DFT results

crystal & symmetry & case & theory & remark & result \\
\hline
α-cristobalite SiO2(101) with 4.9 Si-H per nm² & - & reaction aniline → NHPh* + H* (by N-H scission, opening one of the surface's Si-O bonds), 1.63 nm² cell & rev-vdW-DF2//r2SCAN+rVV10 & not checked against measurements & ΔE$_{rxn}$ (separated reactants → adsorbed products) 1.01 eV \\
WCl6 adsorbed on fluorinated α-Al2O3(0001), with 15.3 bridging F per nm² & - & coverage 0.73 per nm², intact & r2SCAN+rVV10 & not checked against measurements & adsorption energy E$_{ads}$ (negative = exothermic) -0.38 eV \\
Cu$_3$AsS$_4$ & #215 & relaxed using the r2SCAN functional & PBEsol + Boltzmann transport with a constant mean free path & not checked against measurements & [ρ(B) − ρ(0)]/ρ(0) (orbital, B ⊥ J, mean of three axes, Bλ = 100 T nm) 1.6 %; [ρ(B) − ρ(0)]/ρ(0) (orbital, B ⊥ J, mean of three axes, Bλ = 1000 T nm) 52 %; orbital Δρ/ρ (B ∥ I, three-axis average, Bℓ = 100 T nm) 1.6 %; orbital Δρ/ρ (B ∥ I, three-axis average, Bℓ = 1000 T nm) 30 % \\
SiF$_3$I(a) → SiF$_3$(a) + I(a) step on the C49-TiSi$_2$(021) slab terminated by Si (bulk cell with a < c < b) & - & - & rev-vdW-DF2 & - & Si-I bond length in the transition state (breaking bond) 2.50 Å; magnitude of the imaginary vibrational wavenumber at the saddle point, slab kept rigid 87 cm-1; net charge on the adsorbate at the saddle point (Bader partitioning) -0.22 e; ZPVE correction to the forward barrier height -0.02 eV \\
amorphous Si$_3$N$_4$ with 4.3 NH$_2$ and 4.3 NH per 100 Å² of surface & - & reaction N-H* + HfI4 → N-HfI3* + HI at a full inhibitor layer of butanal (bound by butanal → C4H8O*; 0.9 per nm²), slab cell with a surface area of 1.16 nm² & rev-vdW-DF2//r2SCAN+rVV10 & not checked against measurements; its edge-sharing tetrahedra may be unusually reactive; one patch of a glass that a learned potential made; the slab has a lower form & E$_{TS}$ relative to the separated reactants -1.03 eV; surface reaction barrier starting from the adsorbed state 0.46 eV; transition-state energy difference between the inhibited and uninhibited surfaces (inhibited − uninhibited, each at its best site) 0.08 eV \\
the gas-phase dissociative ionization e⁻ + CH2SiH3 → SiH2CH2 + H⁺ + 2 e⁻ & - & parent molecule: silylmethyl radical & CCSD(T)//ωB97X-D3(BJ) & not checked against measurements & thermodynamic energy threshold E$_{thr}$ at 0 K 15.94 eV \\
a 4-atom Pt cluster on bare tetragonal W2N(001), of the β-Mo2N type & - & unreacted with the surface & RPBE & the same calculation in r2SCAN+rVV10 missed its lab check; rests on an intact structure that is metastable against reacting with the surface; the surface is metastable, as it has a lower form & energy of the heaped or upright form less the flat-lying form 1.98 eV \\
GaN(0001), with OH on three in four of the top Ga atoms and H2O on the rest, after adsorbing 5.7 HF per nm² & - & 1.05 nm² cell & r2SCAN+rVV10 & a rebuilt layer, which a real surface needn't reach; from a provisional projection; the polar slab has an unscreened field; the starting surface has a lower form & initial mean ICOHP of intact N–Ga backbonds, surface N later bonded to 1 added H -5.79 eV; average N-Ga back-bond ICOHP after surface modification (unbroken bonds, surface N with 1 added H) -5.66 eV \\